Calculated properties

| formula | system | functional | remark | Ti-O bond length (min) [Å] | length of the longest titanium–oxygen bond [Å] | titanium–chlorine bond distance to the adsorbate [Å] |
|---|---|---|---|---|---|---|
| bare anatase TiO2(101) | surface Ti atom (bonded to 5 O, and to Cl of the adsorbate; 0.8 Å below the adsorbate-free surface's top heavy atom; one of 2 alike) beside intact adsorbed SiHCl3, coverage 0.86 per nm² | r2SCAN+rVV10 | at best metastable, as a reacted form is lower | 1.79 | 2.03 | 2.97 |